First-principles data

[r2SCAN+rVV10] Si0.5Ge0.5(100)(2×1) with two H per dimer (one on each atom), etch step (*Si)Ge(OH)3 + H2O(g) + H2O(g) → *SiH + Ge(OH)4(g) + H2O(g) (H2O breaking the last Ge-Si back bond, with a second H2O as the proton's relay; once the site has reacted with 2 H2O), at the germanium atom originally bound to oxygen at 1.78, 1.79 and 1.80 Å and to silicon at 2.40 Å, with the 2.40 Å bond being cleaved, 1.22 nm² slab model (remark: one random arrangement of the alloy): E_coads(with ZPE) − E_coads(without ZPE) for both molecules before reaction = 0.20 eV
[r2SCAN on r2SCAN+rVV10 geometries] amorphous-phase Y2Si2O7, reaction Si-O + HF → Si-F + H-O of one molecule with one Si-O bond, representative scissile bond of 1.64 Å, attacked Si center 4-fold coordinated by O, departing O 2-fold by Si with a bond angle of 134° (remark: barely checked against measurements; a learned potential made the glass; other bonds change too; probably about 0.2 eV too low, to judge by coupled cluster on molecules; the search is unsure in glasses with a metal; includes the molecule's move from another atom, where it may react more easily; leaves out any barrier to the bond's final parting): energy barrier relative to the most stable pre-reaction complex at the bond = 0.16 eV
[harmonic transition-state theory on rev-vdW-DF2] NH2(ads) → NH(ads) + H(ads) on Si-terminated Mo5Si3(110) (remark: this method missed its lab check on barriers): log10 of the forward rate coefficient in s⁻¹ at 200 °C = 0.6, log10 of the forward rate coefficient in s⁻¹ at 300 °C = 2.7, log10 of the forward rate coefficient in s⁻¹ at 400 °C = 4.3, base-10 logarithm of the per-site reverse rate constant in s⁻¹ at 300 °C and unit coverages = -0.1
[HISS] Si on C's site near the interface of nitrided SiO2 on the polar faces of 4H-SiC, 0.7 Å into the 4H-SiC from interface 1, the Si face, (0001), of 4H-SiC against nitrided SiO2, at a site bonded to 4 Si (remark: one site in one model; a metastable level in HSE06; includes a wider rearrangement of the stack; its rebonding leaves an atom further out short of a bond; not converged with the cell's size; the same calculation in HSE06 missed its lab check): thermodynamic charge-state transition energy (+4/+3) measured from the valence band top of 4H-SiC = 0.70 eV
[DFT-PBEsol] hydroxylated α-Al2O3(0001), with 15.3 bridging OH per nm², band of the symmetric Ru-C stretch of C bonded to O and Ru (mixed with the skeletal bend at C bonded to O and Ru; one mode per cell) at the reacting site after the step Ru(chd)(CO)3 → Ru(chd)(CO)2* + CO (chd = 1,3-cyclohexadiene), 1.4 nm² cell (remark: not checked against measurements; the product may have lower forms): infrared band strength per cell for out-of-plane polarisation = 3.3 km/mol
[rev-vdW-DF2//r2SCAN+rVV10] AlN(10-10), with one NH2 on each top Al and one H on each top N, reaction N-AlEt2* + NH2 → N-AlEt(CH2CH2)* + NH3 (hydrogen abstraction by a radical; following N-H* + AlEt3 → N-AlEt2* + C2H6; the grafted Al is bonded to one N and one NH2 of the surface), 0.93 nm² cell (remark: not checked against measurements; no other adsorption site was searched): initial-state adsorption energy ΔE_ads (negative if energetically favourable) = -0.42 eV
[r2SCAN molecular dynamics] bare amorphous InGaZnO4, one impact of a neutral 25 eV Cl atom, 0° off-normal, 0 K slab, initial line of flight 0.86 Å from O (z = 2.0 Å) and 1.02 Å from Zn (z = 2.0 Å), depth z positive into the slab from the outermost host atom (remark: one trajectory, not a mean; a learned potential made the glass): kinetic energy of the impinging particle at a simulation time of 32.7 fs = 4.16 eV, kinetic energy of the impinging particle at a simulation time of 49.4 fs = 2.05 eV, kinetic energy of the impinging particle at a simulation time of 101.9 fs = 0.49 eV, kinetic energy of the impinging particle at a simulation time of 143.1 fs = 0.29 eV, kinetic energy of the impinging particle at a simulation time of 185.1 fs = 0.27 eV, kinetic energy of the impinging particle at a simulation time of 269.7 fs = 0.27 eV
[PBEsol on HSE06 geometries] HfZrO4 [Pc], W on Hf's site next to interstitial O, polar orthorhombic phase, Hf and Zr in alternate (001) planes, charge -2, spin 1, about C1 symmetry, nucleus: Hf with 7 O at 2.05 to 2.24 Å, 3.5 Å from the atom with the most spin: Voronoi spin population of the atom = 0.008 electrons
[DFT-PBEsol] uncovered (110) face of molybdenum, band of the antisymmetric deformation of CH3 bonded to C (2 modes per cell) at the reacting site after the step Pt(MeCp)Me3 → Pt(MeCp)Me2* + Me*, cell area 1.1 nm² (remark: such values missed their lab check in r2SCAN+rVV10; other bonds also changed, which the equation doesn't show; the product may have lower forms): intensity-weighted mean harmonic frequency = 1396 cm⁻¹
[TASK on r2SCAN+rVV10 geometries] 2H-WSe2 (P63/mmc) substitutionally doped with chlorine to 3.2×10²⁰ cm⁻³ (1% of the selenium sites), layered bulk crystal, periodic neutral dopants, pristine r2SCAN+rVV10 cell, no SOC (remark: not checked against measurements): doping-induced shift of the lowest majority-spin CBM sublevel = -0.071 eV, spectral weight of the lowest level arising from conduction-band-edge splitting in the majority-spin channel = 69 %, doping-induced shift of the second-lowest majority-spin CBM sublevel = 0.009 eV, spectral weight of the second-lowest component of the split conduction band edge, spin majority = 15 %, doping-induced shift of the third-lowest level into which the conduction band edge splits, majority spin = 0.052 eV, spectral weight of level 3 (third-lowest in energy) of the split conduction band edge, majority spin = 7 %
[hybrid DFT (HSE06)] MgO [Fm-3m], vacant Mg site adjacent to a Ti substitutional on Mg (VMg–TiMg), lowest-energy configuration for each charge state (remark: the supercell may bias an open shell's anisotropy; not checked against measurements): lowest principal elastic dipole moment at charge -1 and EF = Ev (positive sign: defect expands the lattice) = 2.1 eV, middle eigenvalue of the elastic dipole tensor, charge state -1, EF at the valence band maximum (positive for lattice expansion) = 3.1 eV, elastic dipole tensor, max. principal value (q = -1, EF at VBM, > 0 for expansion) = 4.7 eV
[r2SCAN with HSE06 band edges] Al7ScN8 [Cm], Pb substitutional on Sc (PbSc), alloy with an ordered atomic arrangement (remark: spin-orbit coupling matters here, and is left out; a charge may not be stable; the host's gap may be too narrow; this method missed its lab check): (0/1+) defect level above the top of the valence band = 3.70 eV, (0/1+) defect level below the bottom of the conduction band = 1.65 eV, (1−/0) defect level above the top of the valence band = 3.89 eV, (1−/0) defect level below the bottom of the conduction band = 1.45 eV
[PBEsol on HSE06 geometries] diamond (C), Ni at a substitutional site (NiC), charge 0, spin 1, about C3v symmetry, nucleus: Ni with 4 C at 1.76 to 1.77 Å, part of the defect and with the most spin (remark: not checked against measurements): nickel-61 quadrupolar coupling constant CQ = 74.9 MHz
[harmonic transition-state theory on rev-vdW-DF2] Si3H8* → SiH3SiHSiH3* + H* on Si-terminated IrSi(011) (b < a < c) with 8.9 Cl nm⁻² preadsorbed, surface cell area 1.57 nm² (remark: this method missed its lab check on clean surfaces' barriers): log10 of the forward rate coefficient in s⁻¹ at 200 °C = 3.2, log10 of the forward rate coefficient in s⁻¹ at 300 °C = 4.4, log10 of the forward rate coefficient in s⁻¹ at 400 °C = 5.2
[HISS] rutile TiO2 [P42/mnm], Cr substitutional on Ti (CrTi), total magnetization (μB): 0 for q = +2, 1 for q = +1 (remark: a lower electronic state was found; depends on the cell's size; such values missed their lab check): FWHM at 0 K of the luminescence from electron capture by a centre of charge +2 = 0.52 eV
[HISS] bixbyite In2O3, H interstitial adjacent to a N substitutional on O (H_i–N_O), total magnetic moment 0 μB for q = +2 and 1 μB for q = +1, metastable configuration at q = +2 (remark: one charge is never the lowest (negative U); a lower electronic state was found; one vibration describes it poorly; such values missed their lab check): Huang–Rhys factor S for relaxation in charge state +2 from the geometry of charge state +1 = 37, energy of the effective phonon mode at charge +2, 1D configuration coordinate for the +2/+1 transition = 64 meV, energy of the effective phonon mode at charge +1, 1D configuration coordinate for the +2/+1 transition = 39 meV
[HSE06 on r2SCAN geometries] amorphous ternary oxide containing indium and gallium in a mole ratio of 2 to 1, O atom (bonded to 3 In and 1 Ga at 1.95 to 2.43 Å), pristine, quenched model 5 (remark: such values missed their lab check; a learned potential made the glass; the sign means little, as η is near 1): nuclear quadrupole coupling constant C_Q of ¹⁷O = -2.30 MHz
[RPBE//rev-vdW-DF2] reaction Ni(tmeda)Cl* + AlH3Cl* → NiH(tmeda)Cl* + AlH2Cl* on Al-terminated NiAl(100), tmeda: tetramethylethylenediamine: transition-state energy relative to the separately adsorbed reactants = 0.36 eV
[PBEsol ΔSCF on r2SCAN+rVV10 geometries] OH-terminated α-cristobalite SiO2(101) bearing 4.9 single Si–OH groups per square nanometer, C atom (in C6H20HfN3O3Zr; bonded to 3 H and N; one of 6 alike) of the adsorbed product of the step Hf-O-H* + Zr(NMe2)4 → Hf-O-Zr(NMe2)3* + HNMe2 (earlier: HfCl4 binds at O-H and loses Cl as HCl, then H2O replaces the grafted group's Cl with OH, releasing HCl (three times)), surface coverage 0.61 nm⁻² (remark: not checked against measurements; the product may have lower forms): ΔBE C 1s vs. isolated Zr(NMe2)4 molecule (C bonded to 3 H and N, 8-atom average) = -0.16 eV
[r2SCAN ΔSCF on r2SCAN+rVV10 geometries] (111)-oriented CoSi2 with a bare surface ending in the atomic planes Si, Co, Si, Br atom (bonded to Ti, and to Si and Co of the surface; one of 2 alike) of intact adsorbed TiBr4, surface coverage 0.91 nm⁻² (remark: its lab check passed, but had no case like this; partly dissociated, with a bond stretched by over 18%; at best metastable, as a reacted form is lower): Br 3d5/2 binding energy (referenced to the Fermi level, calibrated to one measured line) = 69.16 eV
[harmonic transition-state theory on rev-vdW-DF2] reaction Ni(dmap)2* → Ni(CH3N(CH3)CHCH(CH3)O)(dmap)* + H* on Ni/Si-terminated NiSi(111) precovered with 3.9 I per nm², 1.54 nm² cell, dmap: 1-dimethylamino-2-propoxide (remark: this method missed its lab check on clean surfaces' barriers; the barrier may be far too high, as the path may not begin at the reactant's lowest pose; the layer rearranges into a higher form than its reference, and a lower one may exist; may be too fast, as any rise to the separated fragments isn't counted): log10 of the forward rate coefficient in s⁻¹ at 200 °C = -11.3, log10 of the forward rate coefficient in s⁻¹ at 300 °C = -7.2, log10 of the forward rate coefficient in s⁻¹ at 400 °C = -4.3
[optB86b-vdW on r2SCAN geometries] MoSi2 [I4/mmm], Rh interstitial (Rh_i) (remark: not checked against measurements; may not be converged with the cell's size): solution energy of Rh relative to bulk Rh = 3.52 eV
[rev-vdW-DF2] reaction ScCp2Cl* → ScCp2* + Cl* on Al/Sc-terminated Al3Sc(111) precovered with 2.5 (Cp) per nm², surface cell area 2.03 nm² (remark: this method missed its lab check on clean surfaces' barriers; the surface itself rearranges): transition-state destabilization relative to the clean surface, both energies referenced to the gas (positive = less stable) = 1.00 eV
[DFT (r2SCAN)] non-crystalline In–Ga–Zn oxide with [In]:[Ga]:[Zn] = 2:1:3, Zn atom (bonded to 4 O; 2.99 Å from the defect) at an O vacancy holding two H (charge +2; as one H on metal and a hydroxyl; the missing O was bonded to 3 In and 1 Zn; nearest metals In at 2.0 Å, Zn at 2.3 Å, In at 2.4 Å, In at 2.8 Å and Zn at 2.8 Å) (remark: not checked against measurements; a learned potential made the glass; without the cell's charged background, about 0.2 eV higher per unit of positive charge; with the core hole its sign may differ): Zn 1s binding energy shift without final-state effects, relative to the Zn average in the defect-free film = 0.14 eV, Zn 1s BE shift (initial state only, same atom, defective minus pristine) = 0.19 eV
[DFT (r2SCAN)] Au diffusion along the coincidence interface of Cu(111) with N-terminated WC-type TaN(0001), 4:3 coincidence cell, rotation angle 30°, TaN strained by -0.6% and -0.6% (remark: this method missed its lab check; an idealized interface): activation enthalpy of diffusion in the [-101] direction, including any defect formation enthalpy = 1.79 eV, activation enthalpy of diffusion in the [1-21] direction, including any defect formation enthalpy = 1.79 eV, minimum activation energy over directions, referenced to bulk diffusion = 0.00 eV, ΔQ + E_seg for the direction of lowest activation energy, with ΔQ = Qgb − Q_bulk = -0.03 eV
[DFT (LDA)] Si-substituted wurtzite Al0.75Sc0.25N (cation-site fraction 6.25%) with compensating cation vacancies (cation-site fraction 2.08%), Al32Sc12Si3N48 SQS (one configuration), (0001) film strained biaxially by +2%, homogeneous +P to -P or reverse switching through the layered hexagonal structure (remark: the same calculation in r2SCAN+rVV10 missed its lab check; real films switch at far lower fields): ideal coercive field from the steepest point of the switching energy profile, forward = 15.2 MV/cm, backward-switching intrinsic Ec, from the steepest gradient of the energy–polarization path = 15.4 MV/cm
[DD-PBE0 on HSE06 geometries] B4 ZnO, Na substitutional on Zn adjacent to a Na substitutional on Zn (NaZn–NaZn), q = -1, S = 1/2, approximate Cs symmetry: spin population summed over all Na atoms = 0.01 electrons, spin population summed over all O atoms = 0.98 electrons, spin population summed over all Zn atoms = 0.01 electrons
[RPBE + dilute-defect thermodynamics with r2SCAN vibrations] LuSi [Cmcm], native Lu interstitial (Lu_i), most stable open-site configuration found, dumbbells excluded (remark: not checked against measurements): log10 of the equilibrium defect concentration per lattice site at 400 °C in the stoichiometric crystal = -47.1, log10 ceq (per lattice site) at 400 °C, Lu-rich by 0.2 at.% = -36.2, log10 ceq (per lattice site) at 400 °C, Si-rich by 0.2 at.% = -53.9
[DFT (r2SCAN)] Ni3Si [Pm-3m], Mg_i diffusion (remark: not checked against measurements): migration barrier in all three dimensions = 1.80 eV, transition-state solution energy of Mg, highest saddle, vs. elemental bulk Mg = 5.96 eV
[PBEsol on HSE06 geometries] 4H-SiC [P63mc], Ir substitutional on Si (IrSi), 4H polytype, charge 0, spin 1/2, on the hexagonal site of Si, about Cs symmetry, nucleus: Ir with 4 C at 1.99 to 2.05 Å, part of the defect and with the most spin: Voronoi spin population of the atom = 0.319 electrons
[transition-state theory with Eckart tunneling on CCSD(T)//ωB97X-D3(BJ)] gas-phase formation of AlH(CH3S)(CH3) and CH4 from AlH(CH3)2 and CH3SH by protonolysis (remark: the same calculation in ωB97M-V missed its lab check on rates): log₁₀[k∞(100 °C)/(cm³ molec⁻¹ s⁻¹)] = -17.4, log₁₀[k∞(200 °C)/(cm³ molec⁻¹ s⁻¹)] = -16.8, log₁₀[k∞(300 °C)/(cm³ molec⁻¹ s⁻¹)] = -16.4, log₁₀[k∞(400 °C)/(cm³ molec⁻¹ s⁻¹)] = -16.0
[rev-vdW-DF2] Rh(CH2CHCH2)3(ads) on CO-precovered Rh(211) with a CO areal density of 7.3 × 10^14 cm⁻², surface cell area 1.78 nm² (remark: an adsorbed state may be short-lived): net Bader charge of the adsorbate = 0.29 e, adsorption-induced work function change = -0.74 eV, top harmonic vibrational frequency of the adsorbed species = 3132 cm⁻¹